Simulation summary

formula & case & method & remark & binding energy relative to the free atom (positive = bound) [eV] \\
\hline
one Zn atom adsorbed on (2×1)-O/Mo(110) with 1/2 ML O at 3-fold hollow sites & before reaction with the surface & r2SCAN+rVV10 & this method missed its lab check & 1.09 \\
single indium adatom on a bare InP(110) surface & before reaction with the surface & HSE06+D3(BJ)//r2SCAN+rVV10 & the same calculation in r2SCAN+rVV10 missed its lab check & 2.12 \\
single Nb_ad on TiN(111) + 1 ML F (adlayer at the next N lattice positions) & allowing chemical reaction with the surface & DFT-PBEsol & the same calculation in r2SCAN+rVV10 missed its lab check; it reacts with the surface, and a lower structure may well be missing; the program warned about an electronic state; an idealized termination & 3.25 \\
single Sb adatom on Si(100)-(2×1):H (1 H per Si dimer atom) & before reaction with the surface & rev-vdW-DF2 & the same calculation in r2SCAN+rVV10 missed its lab check; rests on an intact structure that is metastable against reacting with the surface & 0.49 \\